Calculated properties

When hydrogen at an interstitial site neighboring a boron monovacancy in c-BN (charge 0, spin 1, about C3v symmetry, nucleus: B with 4 N at 1.51 to 1.58 Å, 1.51 Å from the atom with the most spin, mean of 3 alike) is calculated with HSE06 (remark: in a test radical the isotropic part was over 25% off the all-electron value), the isotropic hyperfine parameter a for ¹¹B is -8.39 MHz and the b(¹¹B) (A∥ = a + 2b) is 1.08 MHz.